Computed values

- ZnO (P3m1), cadmium-on-zinc substitution (Cd_{Zn}) (site 6 of 6), 1 in 18: vdW-DF-cx (remark: doubtful: it includes the strain energy of another functional's geometry) substitutional energy 1.13 eV
- TiFe2Ir (F-43m), Ru substituting for Ir, 1 in 8: SevenNet-l3i5 (machine-learned potential) substitutional energy 0.76 eV
- SrSc2O4 (Fd-3m), Hg substituting for Sc, 1 in 8: PET-OMat-S (machine-learned potential) substitutional energy 9.06 eV
- ordered Ta0.75Nb0.25Mo (P4/mmm), zirconium-on-tantalum substitution (Zr_{Ta}) (site 3 of 3), 1 in 12: GAM (remark: doubtful: it includes the strain energy of another functional's geometry) substitutional energy 0.82 eV
- Cr3C2 (Cmcm), vanadium-on-chromium substitution (site 1 of 2), 1 in 18: DFT (PBEsol) substitutional energy -0.54 eV
- Sc2GeSe4 (R3m), arsenic-on-selenium substitution (As_{Se}) (site 1 of 4), 1 in 16: r2SCAN+rVV10 substitutional energy 1.21 eV
- Hf2Mn3Ga (P6_3/mmc), aluminum-on-gallium substitution (Al_{Ga}), 1 in 6: optB88-vdW (remark: doubtful: it includes the strain energy of another functional's geometry) substitutional energy -0.10 eV
- LaFeIn5 (P4/mmm), magnesium-on-indium substitution (Mg_{In}) (12-fold site), 1 in 20: MACE-MPA-0 (machine-learned potential) (remark: not the ground state) substitutional energy 0.24 eV
- WAl5 (P6322), Ta substituting for W, 1 in 6: r2SCAN meta-GGA substitutional energy -0.26 eV
- Ga4N2PAs (Pm), magnesium-on-gallium substitution (Mg_{Ga}) (site 1 of 4), 1 in 16: HSE06 hybrid DFT (remark: doubtful: it includes the strain energy of another functional's geometry) substitutional energy 0.40 eV
- MgHfZn2 (Fm-3m), gallium-on-zinc substitution (Ga_{Zn}), 1 in 16: r2SCAN meta-GGA substitutional energy -0.03 eV
- In7As6Sb (P1), tin-on-arsenic substitution (Sn_{As}) (site 5 of 6), 1 in 12: r2SCAN meta-GGA substitutional energy 1.47 eV
- Hg2Zn4SeTe5 (P3m1), antimony-on-zinc substitution (Sb_{Zn}) (site 1 of 4), 1 in 12: r2SCAN+SOC (remark: doubtful) substitutional energy 2.70 eV
- Co2NiAgAl4 (C2/m), iridium-on-cobalt substitution (Ir_{Co}), 1 in 8: DFT (PBEsol) substitutional energy -0.60 eV
- As2O3 (C2), germanium-on-arsenic substitution (Ge_{As}), 1 in 12: SevenNet-l3i5 (machine-learned potential) (remark: doubtful: it includes the strain energy of another functional's geometry) substitutional energy 0.17 eV
- BaYCuTe3 (Cmcm), bromine-on-tellurium substitution (Br_{Te}) (6-fold site), 1 in 18: r2SCAN meta-GGA substitutional energy -0.04 eV
- uraninite (UO2), hydrogen-on-oxygen substitution (H_{O}), 1 in 16: HSE06 hybrid DFT (remark: doubtful: it includes the strain energy of another functional's geometry) substitutional energy -1.22 eV
- ordered Mg2Si0.25Sn0.75 (Pm-3m), gallium-on-tin substitution (Ga_{Sn}), 1 in 6: HSE06 hybrid DFT (remark: doubtful: it includes the strain energy of another functional's geometry) substitutional energy 0.54 eV
- Mn8N (Fm-3m), oxygen-on-nitrogen substitution (O_{N}), 1 in 4: DFT (PBEsol) (remark: doubtful) substitutional energy -0.40 eV
- D019 WIr3, rhodium-on-tungsten substitution (Rh_{W}), 1 in 6: HSE06 hybrid DFT substitutional energy 1.99 eV
- MnSe (I-4m2), aluminum-on-manganese substitution (Al_{Mn}), 1 in 16: DFT-LDA (remark: doubtful: it includes the strain energy of another functional's geometry) substitutional energy -0.44 eV
- ZrTiSe4 (P2/m), N substituting for Se (next to 2 Ti and 1 Zr), 1 in 16: MACE-MPA-0 (machine-learned potential) (remark: doubtful: it includes the strain energy of another functional's geometry) substitutional energy 0.74 eV
- ordered RuAs1.5P0.5 (Pm), lead-on-phosphorus substitution (Pb_{P}), 1 in 4: DFT (PBEsol) substitutional energy 2.55 eV
- ScV2B6 (P6/mmm), niobium-on-vanadium substitution (Nb_{V}), 1 in 12: SevenNet-0 (machine-learned potential) substitutional energy -0.29 eV